Compound  Symmetry  System  Functional  Remark  Result
TiZrGe2Si2  P2, No. 3  +1% biaxial strain in the (001) plane  DFT-r2SCAN  -  electronic density of states near the Fermi level (within about 0.4 eV) 0.348 states/eV per atom; total energy per atom referenced to zero strain 2.403 meV per atom; avg. in-plane stress (+ = tension) 2.499 GPa
Zr3CN2  C2/m, No. 12  on the lattice of Ti3CN2  DFT (LDA)  -  electronic density of states near the Fermi level (within about 0.4 eV) 0.230 states/eV per atom
Ti3WO8  P2/m, No. 10  +2.25% shear strain between [010] and [001]  DFT-r2SCAN  doubtful  electronic density of states near the Fermi level (within about 0.4 eV) 0.388 states/eV per atom
Nb2CN  R-3m, No. 166  -  DFT-r2SCAN  -  electronic density of states near the Fermi level (within about 0.4 eV) 0.294 states/eV per atom
Cu3Hf  P6_3/mmc, No. 194  -  DFT-r2SCAN  -  electronic density of states near the Fermi level (within about 0.4 eV) 0.752 states/eV per atom
pyrite-type rhodium ditelluride  -  -  MS2  -  electronic density of states near the Fermi level (within about 0.4 eV) 0.639 states/eV per atom
Os4LaP12  Im-3, No. 204  on the lattice of LaOs4As12  DFT-PBE  -  electronic density of states near the Fermi level (within about 0.4 eV) 0.321 states/eV per atom
Al5GaN3As3  P3m1, No. 156  -  DFT (LDA)  -  electronic density of states near the Fermi level (within about 0.4 eV) 0.115 states/eV per atom
CuMg2  P6_222, No. 180  +2% uniaxial strain along [1-100]  DFT-r2SCAN  -  electronic density of states near the Fermi level (within about 0.4 eV) 0.304 states/eV per atom; total energy per atom referenced to zero strain 1.533 meV per atom; uniaxial normal stress (compression negative) 1.517 GPa
HfTa2WC4  R3m  -  LAK  -  electronic density of states near the Fermi level (within about 0.4 eV) 0.279 states/eV per atom
HfZrNbN3  P-3m1  P-3m1 order with 33% unlike pairs  DFT-PBE  -  electronic density of states near the Fermi level (within about 0.4 eV) 0.357 states/eV per atom; ΔE relative to the P3m1 configuration -3.159 meV per atom
Ti3MoS8  P-6m2  +1.6% uniaxial strain along [11-20]  PBE+D3(BJ)  doubtful  electronic density of states near the Fermi level (within about 0.4 eV) 0.272 states/eV per atom
TaHfC2  P2/m, No. 10  P4/mmm order  rev-vdW-DF2  -  electronic density of states near the Fermi level (within about 0.4 eV) 0.265 states/eV per atom
MoCo2  P63/mmc  on the lattice of TaCo2  DFT-PBE  -  electronic density of states near the Fermi level (within about 0.4 eV) 1.435 states/eV per atom; DOS spin polarization near EF -18.54 %; maximum atom-resolved spin moment 1.444 μB
Ni9LaMg2  R-3m, No. 166  +1% biaxial strain in the (0001) plane, other dimensions held  optB88-vdW  -  electronic density of states near the Fermi level (within about 0.4 eV) 1.012 states/eV per atom; maximum atom-resolved spin moment 0.238 μB
WHfS2Se2  P3m1, No. 156  at 2 GPa  vdW-DF-cx  -  electronic density of states near the Fermi level (within about 0.4 eV) 0.193 states/eV per atom
TiZr2N3  P2/m, No. 10  -  r²SCAN+rVV10  -  electronic density of states near the Fermi level (within about 0.4 eV) 0.368 states/eV per atom
Sn2SiGeSe8  P-1, No. 2  at 1 GPa  revPBE  -  electronic density of states near the Fermi level (within about 0.4 eV) 0.247 states/eV per atom
Cu2CoSiS4  I-42m  at 10 GPa  DFT (LDA)  -  electronic density of states near the Fermi level (within about 0.4 eV) 0.476 states/eV per atom; maximum atom-resolved spin moment 1.617 μB
Co2ZnO3  C2/m  spins ferromagnetic  WC  -  electronic density of states near the Fermi level (within about 0.4 eV) 0.658 states/eV per atom; DOS spin polarization near EF -79.65 %; maximum atom-resolved spin moment 2.537 μB
NbTi3O8  P2/m, No. 10  -  GFN1-xTB (tight binding)  -  electronic density of states near the Fermi level (within about 0.4 eV) 0.341 states/eV per atom
ordered Hf0.5Ti0.5Si  Pmc2_1, No. 26  +4.5% biaxial strain in the (001) plane, other dimensions held  DFT (LDA)  -  electronic density of states near the Fermi level (within about 0.4 eV) 0.393 states/eV per atom; total energy per atom referenced to zero strain 67.75 meV per atom; avg. in-plane stress (+ = tension) 14.31 GPa
NbTa2P3  P3m1, No. 156  -  DFT-PBEsol  -  electronic density of states near the Fermi level (within about 0.4 eV) 0.610 states/eV per atom
In3Co  P4_2/mnm, No. 136  -  AM05  -  electronic density of states near the Fermi level (within about 0.4 eV) 0.443 states/eV per atom